formula  space group  theory  mean interband ε2 from 800 to 2500 nm
Ti4RuIr3  Fmmm  r2SCAN  18
ScHfPt4Al2  P-6m2  r2SCAN  24
Pt9In2Sn  P4/mmm  r2SCAN  30
Sc2Pt4AlSi3  P-4m2  r2SCAN  25
VCo5Ga2  I4/mmm  r2SCAN  34
Mg4In2Bi  I-42d  r2SCAN  74
Ba3Ga2Si4  C2/m  r2SCAN  19
YZr2Zn3  P4/mmm  r2SCAN  26